Computed values

formula	space group	system	functional	remark	result
α-PbO2-type GeO2	Pbcn	(001) surface, 4.8 Å film	GGA-PBEsol	-	ionization potential 7.72 eV
monoclinic Bi2In2Ni3	No. 12	(1 1 0) surface plane, 4.0 Å slab	GGA-PBE	-	mean distance to the nearest neighbour 2.548 Å; distance between the film's outermost nuclei 3.199 Å; shortest distance between two atoms 2.540 Å
orthorhombic Co2BeO3	No. 44	neutral Co-site vacancy, supercell size: 30 atoms	GGA-PBEsol	doubtful: the moment doesn't fit the electron count, so bands are partly filled on this k-mesh	net spin moment of the cell 3.401 μB; largest spin moment on one atom 2.369 μB
CaZn2As2	P-3m1	Sb substituting for Zn, 1 in 12	r2SCAN meta-GGA	-	substitution energy 3.14 eV
Pd4Ni2Ge3	Amm2	-	SCAN	doubtful: it includes the strain energy of another functional's geometry	formation energy -0.51 eV/atom
monoclinic ZnBe3STeSe2	No. 8	(0 1 0) surface plane, 7.6 Å slab	HSE06@PBE	-	computed smallest direct gap 2.746 eV
spinel In2CdO4	-	neutral Cd-site vacancy, supercell size: 28 atoms	GGA-PBEsol	-	mean outward shift of the defect site's first shell of neighbours 0.109 Å; largest shift of a host atom 0.116 Å
CsRbNiF6	F-43m	K substituting for Rb, 1 in 4	GGA-PBE	doubtful: it includes the strain energy of another functional's geometry	substitution energy 0.13 eV
GeBi2Te4	R-3m	sheet, 1 layer	rev-vdW-DF2	-	formation energy -0.14 eV/atom
tetragonal InScYN3	No. 107	(1 1 0) surface plane, 7.0 Å slab	GGA-PBEsol	-	ionization potential 3.75 eV
Ta2NbC3	P-3m1	(10-10) surface, 5.4 Å film	GGA-PBEsol	-	surface energy 3.67 J/m2
trigonal CrMo3N4	No. 164	In dopant on a Cr site, 1/4 substitution	HSEsol	-	net spin moment of the cell 6.582 μB; largest spin moment on one atom 2.206 μB
C11b NbSi2	No. 139	-	GGA-PBE	-	density of states within about 0.4 eV of the Fermi level 0.335 states/eV per atom
Ca2NCl	R-3m	-	HSE06@PBE	-	computed smallest direct gap 3.687 eV
orthorhombic MoW2Si6	No. 21	neutral H interstitial, 36-atom simulation cell, with respect to the elemental phases	GGA-PBE	-	formation energy 2.11 eV
hcp Ag	No. 194	(11-20) surface plane, 5.9 Å slab	SCC-DFTB (tight binding)	-	density of states within about 0.2 eV of the Fermi level 0.342 states/eV per atom